Simulation summary

Compound & Space group & System & Method & Remark & Result \\
\hline
HfO2 & Pca2_1, No. 29 & fluorine replacing oxygen neighboring carbon replacing oxygen, global-minimum configuration found for each charge state & HSE06 & not checked against measurements & E_f(strained) − E_f(unstrained) for q = +1 at EF = E_VBM, hydrostatic ΔV/V0 = -1.5% 144 meV; E_f(strained) − E_f(unstrained) for q = +1 at EF = E_VBM, hydrostatic ΔV/V0 = +1.5% -153 meV; E_form(ε_biax = -2%) − E_form(ε_biax = 0), (001) plane, q = +1, EF = EV 171 meV; E_form(ε_biax = +2%) − E_form(ε_biax = 0), (001) plane, q = +1, EF = EV -228 meV; ΔEf (q = +1, EF = E_VBM) at -1% strain under uniaxial stress along [100] -25 meV; ΔEf (q = +1, EF = E_VBM) at +1% strain under uniaxial stress along [100] 15 meV \\
c-Si & - & substitutional nickel, global-minimum configuration found for each charge state & HSE06 & the spin is unsure & change in defect formation energy at -1.5% volumetric strain under hydrostatic deformation, charge state 0 -81 meV; change in defect formation energy at +1.5% volumetric strain under hydrostatic deformation, charge state 0 73 meV; strain-induced change in formation energy of the defect in charge state 0, most favourable orientation, (001) biaxial strain of -2% -523 meV; strain-induced change in formation energy of the defect in charge state 0, most favourable orientation, (001) biaxial strain of +2% -58 meV; change in defect formation energy at -1% strain under uniaxial stress along [110] for charge state 0, most favorable orientation -114 meV; change in defect formation energy at +1% strain under uniaxial stress along [110] for charge state 0, most favorable orientation -63 meV \\
4H-SiC & P6_3mc, No. 186 & oxygen replacing carbon neighboring boron replacing carbon, global-minimum configuration found for each charge state & HSE06 & not checked against measurements & E_f(strained) − E_f(unstrained) for q = +1 at EF = E_VBM, hydrostatic ΔV/V0 = -1.5% 80 meV; E_f(strained) − E_f(unstrained) for q = +1 at EF = E_VBM, hydrostatic ΔV/V0 = +1.5% -83 meV; E_form(ε_biax = -2%) − E_form(ε_biax = 0), (001) plane, q = +1, EF = EV 204 meV; E_form(ε_biax = +2%) − E_form(ε_biax = 0), (001) plane, q = +1, EF = EV -96 meV; formation energy at -1% strain under [100] uniaxial stress relative to the unstrained crystal, charge state +1, energetically most favourable orientation, Fermi level at the valence band maximum 86 meV; formation energy at +1% strain under [100] uniaxial stress relative to the unstrained crystal, charge state +1, energetically most favourable orientation, Fermi level at the valence band maximum 2 meV \\